Calculated properties

H_i point defect near the interface of a-Al₂O₃ on a-InGaZn₄O₇, 0.8 Å from interface 1 in a-Al₂O₃, bonded to 1 O for q = +1 and to 1 Ga for q = -1
functional: HISS
remark: one site in one model; one charge is only metastable; includes a wider rearrangement of the stack; the same calculation in HSE06 missed its lab check
trap energy E_T − E_V for the +1/-1 transition, with respect to the a-InGaZn₄O₇ valence band: 3.56 eV

Zn vacancy plus added H near the amorphous HfO₂/amorphous InGaZn₄O₇ interface, a-InGaZn₄O₇ side of interface 1, d = 2.2 Å
functional: HISS
remark: one site in one model; the passivant doesn't stay bonded at the defect; the defect moves or rebonds away from this site; includes a wider rearrangement of the stack; the same calculation in HSE06 missed its lab check
trap energy E_T − E_V for the +3/+2 transition, with respect to the a-InGaZn₄O₇ valence band: 1.49 eV